DFT results

Within HSE06 hybrid DFT, Al,Sc-codoped polar orthorhombic (Pca2_1) ZrO2 with Al on 6.25% and Sc on 6.25% of the cation sites and compensating vacancies on 3.12% of the O sites (stress-free, one quasi-random Zr28Al2Sc2O62 cell, single domain, axis 1 the long one and 3 along the polarization as counted from fluorite) (remark: not checked against measurements; the polar phase is strongly distorted; a more distorted form of the stress-free polar phase is lower) is found to have a stiffness coefficient C44 of 70 GPa, a stiffness coefficient C55 of 40 GPa and a stiffness coefficient C66 of 83 GPa. Within r2SCAN + T-matrix and Boltzmann transport, the point defect Re_{Si} in zinc-blende Ge0.5Si0.5 (F-43m, cubic) (ordered model, charge -1, no free-carrier scattering) (remark: this method missed its lab check on dopants that give free carriers; the real, disordered material conducts heat much less well) is found to have a 300 K lattice thermal conductivity at a defect density of 1E17 cm-3 of 126 W m⁻¹ K⁻¹, a phonon thermal conductivity at room temperature and a defect density of 1 × 10¹⁸ cm⁻³ of 116 W m⁻¹ K⁻¹, a 300 K lattice thermal conductivity at a defect density of 1E19 cm-3 of 82.7 W m⁻¹ K⁻¹, a kph (300 K, defect conc. 1e20 cm⁻³) of 38.9 W m⁻¹ K⁻¹ and a κ_lat(300 K) at a defect concentration of 1×10²¹ cm⁻³ of 13.0 W m⁻¹ K⁻¹. the reaction Ir(CH2CCH2)* → Ir* + CH2CCH2* on Ir(111) was studied in harmonic transition-state theory on RPBE//rev-vdW-DF2, where its base-10 logarithm of the forward reaction rate constant in s⁻¹ at 200 °C equals 5.4, its base-10 logarithm of the forward reaction rate constant in s⁻¹ at 300 °C equals 6.7, its base-10 logarithm of the forward reaction rate constant in s⁻¹ at 400 °C equals 7.6 and its log10 of the reverse rate coefficient in s⁻¹ per surface site at 300 °C, for unit coverages of the reacting species equals 9.1. Within B2GP-PLYP-D3(BJ)//ωB97X-D3(BJ), the gas-phase dissociative ionization e⁻ + SiMe2Et → SiMeEt⁺ + CH3 + 2 e⁻ (remark: not checked against measurements) is found to have a thermochemical threshold at 0 K of 10.20 eV. interstitial O in amorphous Ga-Zn oxide (Ga:Zn = 5:1) (at a site where it rests at charge 0 as a peroxide ion, with O bonded to Ga at 1.89 Å, and O bonded to Ga at 1.93 Å, Ga at 1.96 Å) was studied in HISS (remark: a learned potential made the glass; not checked against measurements, and a related check on crystals missed; a single hole may be bound too weakly; one site in one model), where its (0/-1) acceptor level below the conduction band equals 1.14 eV, its (-1/-2) double acceptor level below the conduction band equals 2.34 eV, its (0/-1) acceptor level above the valence band equals 3.24 eV and its (-1/-2) double acceptor level above the valence band equals 2.04 eV. the gas-phase reaction W(NEt2)6 → WH(NEt2)5 + EtN=CHMe was studied in PBE0-D3(BJ) (remark: not checked against measurements), where its enthalpy of reaction at 298 K equals 99.1 kJ mol⁻¹ and its ΔS of reaction at T = 298 K and p = 1 bar equals 239 J/(mol K). Mg-substituted polar orthorhombic Hf0.5Zr0.5O2 with Mg on 3.12% of cation sites and 1.56% of the O sites vacant to compensate it (clamped to the polar phase's (111) plane at +2% biaxial strain, in its own lowest orientation, one quasi-random Zr16Hf15MgO63 cell) was studied in DFT-LDA (remark: not checked against measurements), where its shortest pseudocubic lattice parameter equals 5.042 Å, its pseudocubic lattice parameter bpc, with apc ≤ bpc ≤ cpc equals 5.052 Å and its longest pseudocubic lattice parameter equals 5.230 Å. Within HSE06 ΔSCF on r2SCAN geometries, a Ga atom (with a share of the trapped electrons; neighbours O at 1.89, 1.90 and 1.96 Å; nearest metal Zn at 2.52 Å; 1.57 Å from the defect) at an O vacancy (charge 0; the missing O was bonded to 1 Ga and 2 Zn; nearest metals Ga at 1.6 Å, Zn at 1.7 Å, Zn at 2.4 Å, Zn at 2.8 Å and Zn at 2.8 Å) in amorphous Ga-Zn oxide (Ga:Zn = 1:5) (remark: not checked against measurements; a learned potential made the glass) is found to have a Ga 2p XPS binding energy shift vs. the mean over Ga atoms in the defect-free film of -0.90 eV.